First-principles data

With harmonic transition-state theory on rev-vdW-DF2, we obtain for the reaction HCOOH* → HCO* + OH* on Ru(0001) precovered with 1.9 (Cp) per nm² (1.59 nm² surface supercell) (remark: this method missed its lab check on clean surfaces' barriers; any barrier to entering the layer is left out; may be too fast, as any rise to the separated fragments isn't counted; a reactant or product has no intact minimum) a log10 of the reaction probability per collision from the gas (300 °C, if the layer doesn't block it) of 0.0. With harmonic transition-state theory on optB88-vdW//rev-vdW-DF2, we obtain for HCOOH(ads) → CHOH(ads) + O(ads) on Mo(110) at a Br precoverage of 5.3 nm⁻² (1.12 nm² surface supercell) (remark: the same calculation in rev-vdW-DF2 missed its lab check on clean surfaces' barriers; the barrier may be too high, as the path starts above the reactants' lowest state; any barrier to entering the layer is left out) a log10 of the reaction probability per collision from the gas (300 °C, if the layer doesn't block it) of 0.0. Calculations on the conversion of surface-bound SiH4 to surface-bound SiH3 and one H adatom on Rh(111) with acac preadsorbed at an areal density of 1.9 nm⁻² (1.57 nm² cell, acac: acetylacetonate) with harmonic transition-state theory on optB88-vdW//rev-vdW-DF2 (remark: the same calculation in rev-vdW-DF2 missed its lab check on clean surfaces' barriers; any barrier to entering the layer is left out; the saddle is mainly another motion than the bond's breaking) yield a log10 of the reaction probability per collision from the gas (300 °C, if the layer doesn't block it) of -0.2. Calculations on the reaction N2H4* → 2 NH2* on Ir(111) precovered with 13.6 F per nm² (1.03 nm² cell) with harmonic transition-state theory on r²SCAN+rVV10//rev-vdW-DF2 (remark: the same calculation in rev-vdW-DF2 missed its lab check on clean surfaces' barriers; any barrier to entering the layer is left out; no saddle, and the path may rise further) yield a log10 of the reaction probability per collision from the gas (300 °C, if the layer doesn't block it) of 0.0. With harmonic transition-state theory on RPBE//rev-vdW-DF2, we obtain for the reaction Cu(hfac)(vtms)* → Cu(vtms)* + hfac* on Al-terminated θ-CuAl2(001) precovered with 5.5 CH3 per nm² (1.83 nm² cell, hfac: hexafluoroacetylacetonate, vtms: vinyltrimethylsilane, SiC5H12) (remark: the surface itself rearranges; the layer rearranges into a higher form than its reference, and a lower one may exist; may be too fast, as any rise to the separated fragments isn't counted) a log10 of the reaction probability per collision from the gas (300 °C, if the layer doesn't block it) of -20.5. With harmonic transition-state theory on r²SCAN+rVV10//rev-vdW-DF2, we obtain for the reaction Si3H8* → SiH3SiH2SiH2* + H* on Mo/Si-terminated tetragonal MoSi2(110) (remark: the same calculation in rev-vdW-DF2 missed its lab check on barriers; it probably has a faster way to split) a log10 of the reaction probability per collision from the gas (300 °C) of 0.0.